First-principles data

Within PBE, SbAgSn2Al2 (space group P-6m2) (at 6 GPa) is found to have a length of lattice vector a of 4.851 angstrom, a lattice parameter c of 6.223 angstrom, a crystal density of 6.823 g/cc, a nearest-neighbor distance averaged over all atoms of 2.846 angstrom, a minimum first-shell distance around Sb of 2.800 angstrom and a d_max from Sb to its first coordination shell of 3.247 angstrom.
Within PBE, ordered Mg0.5Zn0.5O (space group P3m1) (+1.6% biaxial strain in the (0001) plane) is found to have a V/N of 12.4 Å^3/atom.
Within EAM (force field), NiPdPtCo3 (space group Pmm2) is found to have a B0 of 191 GPa.
Sc2YN3 (space group P2/m) was studied in PBEsol, where its ΔEf equals -1.96 eV/atom.
Al3Ga2InN6 (space group P31m) was studied in r2SCAN, where its B0 equals 193 GPa.
Within LAK, CdI2-type FeBr2 is found to have a N(E) within ~0.2 eV of EF of 0.797 states/eV per atom, a mean Fermi velocity ⟨vF⟩ of 1.625 10⁵ m/s, a spin polarisation in the vicinity of the Fermi level of -100 % and a largest atomic spin magnetic moment of 3.602 μ_B. Experimentally, it has an ordered moment of 4.4 μB (hexagonal, for Fe, neutron diffraction).
NaAsF6 (space group Fm-3m) was studied in PBEsol (remark: doubtful), where its V/N equals 16.5 Å^3/atom.
Within optB88-vdW, HgSiSb2 (space group R3m) is found to have a N(E) within ~0.2 eV of EF of 0.243 states/eV per atom and a mean Fermi velocity ⟨vF⟩ of 9.438 10⁵ m/s.